Calculated properties

## monoclinic hafnium oxide, substitutional C impurity at the O site, O_3c site, charge state q = -2
r²SCAN results
dNN(C–O): 2.66 angstrom
C–O stretching force constant for the nearest O atom: 4.8 eV/Å²
distance between C and its 2nd closest neighboring O atom: 2.70 angstrom
bond-stretching force constant between carbon and its 2nd closest oxygen atom: 4.4 eV/Å²

## surface-bound W(CO)4 on silicon-terminated tetragonal WSi2(112)
rev-vdW-DF2 results
nearest surface Si distance from adsorbate W: 2.73 angstrom
shortest W_ads–W_surf distance: 3.18 angstrom
nearest surface Si distance from adsorbate C: 1.89 angstrom
nearest surface W distance from adsorbate C: 2.12 angstrom
nearest surface Si distance from adsorbate O: 1.73 angstrom
longest intra-adsorbate W-C bond length: 2.33 angstrom

## LaGa2 (P6/mmm), r2SCAN structure
PBEsol results
remark: the lattice has imaginary phonons at 295 K in one or more functionals
product of bulk resistivity and electron mean free path for current along a, with constant mean free path: 15.6 ×10⁻¹⁶ Ω m²
ρλ along the c axis at constant λ: 20.9 ×10⁻¹⁶ Ω m²
ρ0λ from the directionally averaged conductivity in the constant-mean-free-path approximation: 17.0 ×10⁻¹⁶ Ω m²

## gas-phase dissociation PH(CF3)⁺ (rearranged) → P(CF3)⁺ (rearranged) + H
ωB97M-V//ωB97X-D3(BJ) results
remark: not checked against measurements
energy change on dissociation at 0 K: 3.05 eV